DFT results

Calculations on a sheet of VS2 (-3% uniaxial strain in its plane, at right angles to a shortest lattice vector) with PBEsol (remark: doubtful) yield an electronic density of states near the Fermi level (within about 0.2 eV) of 0.512 states/eV per atom.

Calculations on In2Ag3Bi2 (space group C2/m) with LDA yield an electronic density of states near the Fermi level (within about 0.2 eV) of 0.346 states/eV per atom.

Calculations on TaWCo6 (space group P-6m2) (spins alternating (0001) planes) with PBEsol yield an electronic density of states near the Fermi level (within about 0.2 eV) of 0.967 states/eV per atom, a maximum local spin moment of 0.000 Bohr magnetons and a relative energy (reference: run with ferromagnetic initial moments) of 0.00 meV per Co atom.

With LDA, we obtain for Pd2MnPt3Ni2 (space group Cmmm) an electronic density of states near the Fermi level (within about 0.2 eV) of 1.409 states/eV per atom, a spin polarization near EF of -19.16 % and a maximum local spin moment of 3.286 Bohr magnetons.

Calculations on beta-PtTi with WC yield an electronic density of states near the Fermi level (within about 0.2 eV) of 1.380 states/eV per atom and an average vF of 4.007 10⁵ m/s.

With SCAN, we obtain for Pb3HgVP4 (space group P-43m) (under an applied pressure of 2 GPa) (remark: doubtful) an electronic density of states near the Fermi level (within about 0.2 eV) of 0.437 states/eV per atom.

Calculations on TaMoS3Se (space group P3m1) (+2% [1-100] uniaxial strain) with r2SCAN+rVV10 yield an electronic density of states near the Fermi level (within about 0.2 eV) of 0.400 states/eV per atom.

With PBE+SOC, we obtain for Hf3S2Se3Te (space group P3m1) (remark: doubtful) an electronic density of states near the Fermi level (within about 0.2 eV) of 0.146 states/eV per atom.

With revPBE+SOC, we obtain for Pb3Ge2Sn (space group P3m1) an electronic density of states near the Fermi level (within about 0.2 eV) of 0.218 states/eV per atom.

Calculations on a two-dimensional crystal of CoNiO4 (uniaxial strain εxx = +1%, x ∥ shortest lattice vector) with PBE yield an electronic density of states near the Fermi level (within about 0.2 eV) of 0.423 states/eV per atom, a spin polarization near EF of -93.44 % and a maximum local spin moment of 0.761 Bohr magnetons.

With PBEsol, we obtain for PdNi3SiGe3 (space group Pm) an electronic density of states near the Fermi level (within about 0.2 eV) of 0.295 states/eV per atom.

Calculations on cubic perovskite SrNbO3 (space group Pm-3m) (-1.5% uniaxial strain along [110], other dimensions held) with r2SCAN (remark: doubtful) yield an electronic density of states near the Fermi level (within about 0.2 eV) of 0.238 states/eV per atom.

Calculations on Si2GeSn (space group P3m1) (+0.8% [11-20] uniaxial strain) with LDA yield an electronic density of states near the Fermi level (within about 0.2 eV) of 0.067 states/eV per atom.

Calculations on InGaTe2 (space group P4/mmm) with WC+SOC yield an electronic density of states near the Fermi level (within about 0.2 eV) of 0.471 states/eV per atom.

Calculations on MoVAl (space group I4mm) with LAK yield an electronic density of states near the Fermi level (within about 0.2 eV) of 0.453 states/eV per atom and an average vF of 3.083 10⁵ m/s.

With PBE, we obtain for NbSiC2 (space group R3m) (strained +6.75% in shear between [1-100] and [11-20]) an electronic density of states near the Fermi level (within about 0.2 eV) of 0.471 states/eV per atom, an average vF of 3.319 10⁵ m/s, a strain energy of 22.02 meV per atom and a shearing stress of 8.391 GPa.